Calculated properties

Crystal  System  Method  Remark  Result
clean Ru(0001)  reaction Si(nBu)(OH)3 → C4H11O3Si* + H* (by O-H scission; Si(nBu)(OH)3 = butyltrihydroxysilane), 1.01 nm² surface unit cell  rev-vdW-DF2//r²SCAN+rVV10  not checked against measurements  reaction energy (from the separated reactants to the adsorbed products, with the surface annealed) -2.09 eV
NH$_{2}$/NH-terminated amorphous Si$_{3}$N$_{4}$ (4.3 NH$_{2}$/nm², 4.3 NH/nm²)  reaction N-H* + Ru(tmm)(CO)3 → N-Ru(CO)3(tmm·H)* (Ru(tmm)(CO)3 = tricarbonyl(trimethylenemethane)ruthenium) at a full inhibitor layer of 2,2,6,6-tetramethyl-3,5-heptanedione (enol) (bound by Hthd + NH2* → C11H19O2* + NH3; 1.7 per nm²), less one molecule per cell,, 1.16 nm² surface unit cell  optB88-vdW//r²SCAN+rVV10  not checked against measurements; its edge-sharing tetrahedra may be unusually reactive; one patch of a glass that a learned potential made; the reference layer relaxed to a lower form; the slab has a lower form  reaction energy (from the separated reactants to the adsorbed products) -0.36 eV
CH$_{3}$C(O)CC(CH$_{2}$)O(ads) → CH$_{3}$C(O)CC(CH)O(ads) + H(ads) on the Mo(110) surface  -  optB88-vdW//rev-vdW-DF2  not checked against measurements  reaction energy (each species adsorbed separately) -0.07 eV
splitting of surface-bound SiCl$_{2}$F into surface-bound SiCl$_{2}$ and one fluorine adatom on the nickel/silicon-terminated (010) face of NiSi (b the shortest axis, c the longest)  -  optB88-vdW//rev-vdW-DF2  not checked against measurements  reaction energy (each species adsorbed separately) -0.55 eV
clean W(110)  reaction SiMe2(nBu)(NMe2) → SiMe2(nBu)* + NMe2* (SiMe2(nBu)(NMe2) = butyl(dimethylamino)dimethylsilane), 1.13 nm² surface unit cell  r²SCAN+rVV10  not checked against measurements  reaction energy (from the separated reactants to the adsorbed products) -2.18 eV
the reaction Al(CH3CH(CH3)O)(CH3)* → Al(CH3CH(CH3)O)* + CH3* on Al-terminated Al3Ti(110)  -  RPBE//rev-vdW-DF2  this method puts whole depositions too far uphill  reaction energy (each species adsorbed separately) 0.78 eV
the reaction SiCH3* + H* → CH4* + Si* on Si-terminated C54-TiSi2(111)  -  r²SCAN+rVV10//rev-vdW-DF2  not checked against measurements; the surface itself rearranges  reaction energy (each species adsorbed separately) 0.19 eV
dissociation step *cyclo[CH$_{2}$CH$_{2}$CHCHCH] → *CpH + *H on the (110) surface of CoAl (Al/Co-terminated)  -  r²SCAN+rVV10//rev-vdW-DF2  not checked against measurements; the slab's lower magnetic state isn't used  reaction energy (each species adsorbed separately) -0.93 eV
amorphous SiO$_{2}$ with 4.1 OH/nm²  reaction O-H* + O-Si(nPr)Cl2* → (O)2Si(nPr)Cl* + HCl (later ligand exchange; following O-H* + Si(nPr)Cl3 → O-Si(nPr)Cl2* + HCl; the grafted Si is bonded to one O of the surface), surface cell area 1.45 nm²  RPBE//r²SCAN+rVV10  not checked against measurements; one patch of a glass that a learned potential made  reaction energy (to the separated products) 0.21 eV; reaction energy (to the adsorbed products, before desorption) 0.12 eV; desorption energy of the gaseous product 0.09 eV
clean Cu(111)  reaction C6H6 → C6H5* + H* (by C-H scission), 0.88 nm² surface unit cell  RPBE//r²SCAN+rVV10  not checked against measurements  reaction energy (from the separated reactants to the adsorbed products) 1.63 eV
amorphous MoO$_{3}$ with 4.1 OH/nm² (model of the native oxide on Mo)  reaction O-H* + HfCl4 → O-HfCl3* + HCl at a full inhibitor layer of (dimethylamino)trimethylsilane (bound by SiMe3(NMe2) + H* → SiC3H9* + C2H7N; 2.7 per nm²), 1.46 nm² surface unit cell  ωB97M-V//r²SCAN+rVV10  not checked against measurements; a surface atom is drawn up, over an unknown barrier; one patch of a glass that a learned potential made  reaction energy (from the separated reactants to the separated products) 0.05 eV
the reaction MoI* + H* → Mo* + HI* on Si-terminated tetragonal MoSi2(112)  -  rev-vdW-DF2  this method puts whole depositions too far uphill  reaction energy (each species adsorbed separately) 2.51 eV
Si(001)-(2×1) with no spectator adsorbates around the reaction site  reaction CH3* + H* → CH4(g) (recombinative desorption) at the two atoms of one dimer (Ge-CH3 and Ge-H), surface cell area 2.36 nm²  r²SCAN+rVV10  not checked against measurements; other bonds change too; the surface rearranged as it relaxed  reaction energy (to the separated products) 0.99 eV; reaction energy (to the adsorbed products, before desorption) 0.79 eV; desorption energy of the gaseous product 0.20 eV
H atom transfer from adsorbed CH$_{3}$CHCHC(CH$_{3}$)O to the Al-terminated θ-CuAl$_{2}$(001) surface, leaving CH$_{3}$CCHC(CH$_{3}$)O*  -  optB88-vdW//rev-vdW-DF2  not checked against measurements  reaction energy (each species adsorbed separately) 0.19 eV
non-crystalline Si$_{2}$N$_{2}$O with functional groups at areal densities of 1.7 nm⁻² (NH$_{2}$), 3.4 nm⁻² (OH) and 3.4 nm⁻² (NH)  etch step (*NH)2(*O)Si(OH) + HCl(g) → (*NH)(*O)SiCl(OH) + *NH2 (HCl breaking the Si-N back bond), central Si with r(Si–O) = 1.62, 1.66 Å and r(Si–N) = 1.70, 1.73 Å before reaction, scissile bond 1.73 Å, A$_{cell}$ = 1.18 nm²  HSE06-D3(BJ)//r²SCAN+rVV10  not checked against measurements; its edge-sharing tetrahedra may be unusually reactive; one patch of a glass that a learned potential made; one site of one small amorphous model; the surface is metastable, as it has a lower form  reaction energy (from the separated reactants to the product) -0.58 eV
the reaction CHNH* → HCN* + H* on Ir(111)  -  rev-vdW-DF2  not checked against measurements  reaction energy (each species adsorbed separately) 0.46 eV